gas-phase reaction GeF → Ge + F by PBE0-D3(BJ) → reactant Ge-F distance to the leaving group 1.752 Å, Wiberg-Mayer bond order to the leaving group (total) 0.82, relaxed force constant (1/compliance constant) of the scissile bond 388 N/m, q_Bader(leaving ligand) in the reactant -0.73 e, electronic dissociation energy to unrelaxed fragments 505 kJ/mol
gas-phase reaction GeMeF3 → GeMeF2 + F by PBE0-D3(BJ) → reactant Ge-F distance to the leaving group 1.709 Å, Wiberg-Mayer bond order to the leaving group (total) 0.69, relaxed force constant (1/compliance constant) of the scissile bond 477 N/m, q_Bader(leaving ligand) in the reactant -0.71 e, electronic dissociation energy to unrelaxed fragments 541 kJ/mol